First-principles data

Task: estimate the PET-OMAD-S (machine-learned potential) result for C4Nb3ScY (#8).
Answer: E_f -0.63 eV/atom

Q: What does hybrid DFT (HSE06) give for Mg3SSeSnTe2 (#8)?
A: The E_f is -0.92 eV/atom.

Task: estimate the mBEEF result for AsMgPPd5Y (#99).
Answer: E_f -0.89 eV/atom

Q: What does DFT (r2SCAN) give for Hf3Si2 (#127)?
A: The E_f is -0.84 eV/atom.

Task: estimate the WC result for gallium niobate (#30) (remark: doubtful: it includes the strain energy of another functional's geometry).
Answer: E_f -2.41 eV/atom

Q: What does MACE-MPA-0 (machine-learned potential) give for Sb2AsTeSe (C2/m) (remark: doubtful: it includes the strain energy of another functional's geometry)?
A: The E_f is -0.10 eV/atom.

Task: estimate the DFT-PBEsol result for AlHfRh (#62).
Answer: E_f -0.84 eV/atom

Task: estimate the DFT-PBEsol result for AlAs3GaIn2P (#42).
Answer: E_f -0.29 eV/atom

Q: What does MACE-MPA-0 (machine-learned potential) give for an ultrathin sheet of titanium disulfide (#186) (1 layer) (remark: doubtful: it includes the strain energy of another functional's geometry)?
A: The E_f is -1.28 eV/atom.

Q: What does optB88-vdW give for Au3Mg2Y3Zn (#38) (remark: doubtful: it includes the strain energy of another functional's geometry)?
A: The E_f is -0.75 eV/atom.

Q: What does DFT-PBEsol give for FeHf4Pt (#124)?
A: The E_f is -0.49 eV/atom.

Task: estimate the BLYP result for In3LiNa2Nb3Rh3 (#44) (remark: doubtful: it includes the strain energy of another functional's geometry).
Answer: E_f -0.09 eV/atom

Task: estimate the r2SCAN+D3(BJ) result for In5GaTeSe5 (Cm).
Answer: E_f -0.61 eV/atom

Task: estimate the rev-vdW-DF2 result for La4Po3Te (Pm-3m).
Answer: E_f -1.32 eV/atom

Q: What does DFT (r2SCAN) give for C2HfIn2V3 (#156)?
A: The E_f is -0.51 eV/atom.

Q: What does PET-OMat-S (machine-learned potential) give for SrCu2SiS4 (I-42m)?
A: The E_f is -0.89 eV/atom.

Task: estimate the vdW-DF-cx result for Ag2CuTaTe4 (#111).
Answer: E_f -0.02 eV/atom

Q: What does DFT-PBEsol give for BaCuSbSn (#63)?
A: The E_f is -0.55 eV/atom.

Q: What does DFT-PBEsol give for AgAuS2 (#14)?
A: The E_f is -0.09 eV/atom.

Task: estimate the AM05 result for Ge2Mo3Si4 (#139) (remark: doubtful: it includes the strain energy of another functional's geometry).
Answer: E_f -0.51 eV/atom

Task: estimate the WC result for Rh4Ni (R-3m) (remark: doubtful: it includes the strain energy of another functional's geometry).
Answer: E_f 0.04 eV/atom

Q: What does hybrid DFT (HSE06) give for CoIr2RhY2 (#12)?
A: The E_f is -0.60 eV/atom.

Task: estimate the DFT (r2SCAN) result for C3Ge5Pb4Si4 (#44).
Answer: E_f 0.50 eV/atom

Task: estimate the DFT (r2SCAN) result for Cd3STe3Zn (#38).
Answer: E_f -0.56 eV/atom